Computed values

r2SCAN+D3(BJ) gives a sheet of In8Te3Se3S2 (remark: doubtful: it includes the strain energy of another functional's geometry) a mixing enthalpy ΔH_mix with respect to In4Se3S and In4Te3S in the same 2D structure of -0.117 meV/atom.